## RhTe3 in C2/m
LDA results
magnetic moment: 0.0 Bohr magnetons per atom

## NaCdSb in F-43m
r²SCAN results
average volume per atom: 27 Å3/atom